Compound	Space group	Method	Remark	Formation energy per atom [eV per atom]
SnMnF₆	No. 225	TPSS	not the ground state	-2.5
Ga₂PtRu	No. 123	r2SCAN+rVV10	-	-0.5
ordered Cd₀.₂₅Hg₀.₂₅Zn₀.₅Te	No. 111	WC	doubtful: it includes the strain energy of another functional's geometry	-0.3
SrOs2O6	P-31m	MACE-MPA-0 (machine-learned potential)	-	-1.7
RhIr₃Ti₄Sb₄	No. 215	r²SCAN	-	-1.0
BiCuSr	No. 109	PET-OMat-S (machine-learned potential)	-	-0.5
MnMo₂W	No. 216	RPA@PBEsol	doubtful: it includes the strain energy of another functional's geometry	0.1
Ag₂ScY	No. 123	PBEsol	-	-0.3
ordered LiTlS₀.₅Se₁.₅	No. 5	PBEsol	-	-0.6
La2S2HF	P-6m2	SCAN	-	-2.7
MgTi₄C₂P	No. 187	HSE06	-	-0.9
Li₂TeI₆	No. 162	rVV10	-	-1.0
NiRuMo₂	No. 47	HSE06	doubtful: it includes the strain energy of another functional's geometry	0.1
IrMo₃Ti₄	No. 47	AM05	-	-0.3
HfTa2C3	Immm	HSE06	-	-0.9
ordered Hg₀.₂Zn₀.₈S₀.₈Se₀.₂	No. 44	r²SCAN	-	-0.8